{"compound": "EtOH adsorbed on hydroxylated monoclinic HfO2(-111), with 2.3 terminal OH and 2.3 bridging OH per nm²", "system": "associative (non-dissociative) adsorption at 0.76 nm⁻²", "method": "r²SCAN+rVV10", "shortest O(adsorbate)-Hf(surface) bond length [Å]": 2.28, "shortest O-H···O hydrogen bond length, from the adsorbate's H to the acceptor [Å]": 1.64, "largest Δr(O–H) upon adsorption [Å]": 0.045, "largest Δr(C–O) upon adsorption [Å]": 0.017}
{"compound": "single gas-phase pair of neutral Cs and Lu atoms", "system": "lowest-energy state found, ratio of the interatomic potential to the unscreened nuclear repulsion", "method": "scalar-relativistic r²SCAN", "remark": "not checked against measurements", "screening function χ at an internuclear separation of 0.9 Å": 0.00746, "screening function χ at an internuclear separation of 1 Å": 0.00536, "screening function χ at an internuclear separation of 1.1 Å": 0.00390, "screening function χ at an internuclear separation of 1.2 Å": 0.00288, "screening function χ at an internuclear separation of 1.3 Å": 0.00215, "screening function χ at an internuclear separation of 1.4 Å": 0.00160}
{"compound": "Ru(0001), with a full layer of H in fcc hollows", "system": "surface Ru atom (bonded to 2 H and 9 Ru, and to O of the adsorbate; level with the adsorbate-free surface's top heavy atom; one of 3 alike) beside reacted butanal (turned into C4H9O (with H from the slab, on Ru)), coverage 0.99 per nm²", "method": "r²SCAN on r²SCAN+rVV10 geometries", "remark": "other products may be lower", "Bader effective charge of ruthenium in the ground state [e]": 0.29, "Bader charge of Ru with the core hole (hole charge included) [e]": -0.03}
{"compound": "w-aluminum nitride", "system": "oxygen-on-nitrogen substitution (O_N)", "method": "DFT-r2SCAN", "net atomic charge of O from Bader analysis, defect charge state +1 [e]": -1.79, "net atomic charge of O from Bader analysis, defect charge state -1 [e]": -1.82}
{"compound": "diamond-cubic germanium", "space_group": "Fd-3m", "system": "vacancy–hydrogen complex (V_Ge–H_i), at the measured lattice, charge -1, atom: Ge with 3 Ge at 2.48 to 2.51 Å, 2.0 Å from the defect", "method": "DFT-r2SCAN", "remark": "the ground state's spin is unsure", "ground-state partial charge on germanium from Bader analysis [e]": 0.04, "change in Ge Bader charge relative to the perfect crystal [e]": 0.04}
{"compound": "amorphous In-Ga-Zn oxide (In:Ga:Zn = 1:1:2)", "system": "O atom (bonded to 1 In and 3 Zn; 3.02 Å from the defect) at interstitial H (charge -1; as a hydroxyl; nearest metals Zn at 2.5 Å, In at 2.6 Å, Zn at 2.6 Å, Zn at 2.9 Å and Zn at 3.0 Å)", "method": "HSE06 on r²SCAN geometries", "remark": "such values missed their lab check; a learned potential made the glass; it may ionize in a larger cell; metals trap two of the electrons, and in HSE06 such forms are almost never as stable as charge +1; includes a lasting rearrangement of the glass", "electric quadrupole coupling constant C_Q of the O-17 nucleus [MHz]": -5.30}
{"compound": "Sn(NMe2)4 adsorbed on Si(100)-(2×1), with one Cl on each dimer atom", "system": "coverage 0.85 per nm², reacted: split into SnC4H12N2Cl2 (with Cl2 from the surface, unbound) and 2 × C2H6N (on Si), 2 Sn-N bonds opened", "method": "r²SCAN+rVV10", "remark": "not checked against measurements; other products may be lower", "reactive adsorption energy E_ads vs. gas-phase adsorbate (more negative = stronger binding) [eV]": -0.74}
{"compound": "InGaZnO4 (amorphous, quench rate = 3 K/ps)", "system": "O atom (bonded to 2 In, 1 Ga and 1 Zn; 3.63 Å from the defect) at an O vacancy (charge 0; the missing O was bonded to 1 In and 2 Ga; nearest metals Ga at 1.7 Å, In at 1.9 Å, Ga at 2.4 Å, In at 3.3 Å and Ga at 3.4 Å)", "method": "DFT-r2SCAN", "remark": "such values missed their lab check; a learned potential made the glass", "electric quadrupole coupling constant C_Q of the O-17 nucleus [MHz]": -3.07, "electric field gradient asymmetry parameter": 0.47}
{"compound": "reaction RuOBr4(g) + e⁻ → RuOBr3⁺(g) + Br⁻(g) + e⁻", "method": "CCSD(T)//ωB97X-D3(BJ)", "remark": "not checked against measurements; some of this molecule's thresholds have a large triples correction", "thermochemical threshold at 0 K [eV]": 7.22}
{"compound": "regular O atom near the interface of amorphous SiO2 on β-Ga2O3(-201)", "system": "1.3 Å into the amorphous SiO2 from interface 2, total charge +1, reaction: among the atoms of O-H, a step that breaks Ga-O, Ga-O and O-H and forms O-H", "method": "HISS", "remark": "one path at one site in one model; the products have a lower arrangement; not checked against measurements", "energy difference between final and initial states, E_f − E_i [eV]": 0.59}
{"compound": "gaseous GaMe2(OH)⁺", "system": "doublet, cation of: hydroxodimethylgallium", "method": "ωB97X-D3(BJ)", "Hirshfeld charge on Ga [e]": 0.76, "least positive Hirshfeld group charge among the methyl ligands [e]": 0.09, "most positive Hirshfeld ligand charge q(CH3) [e]": 0.29, "OH group charge (Hirshfeld) [e]": -0.13, "Hirshfeld atomic spin population of gallium": 0.15, "lowest methyl ligand spin population (Hirshfeld)": 0.12}
{"compound": "complexation reaction [Zr(OH)4(H2O)2] + HF ⇌ [ZrF(OH)3(H2O)2] + H2O in aqueous medium", "method": "ωB97M-V/SMD//B3LYP-D4 with no outer waters", "remark": "not checked against measurements, and ωB97M-V/SMD's mean absolute error on binding constants is 8.1 log units", "common logarithm of the reaction equilibrium constant at 25 °C": 11.6, "standard molar Gibbs energy of reaction at 25 °C [kJ/mol]": -66.2}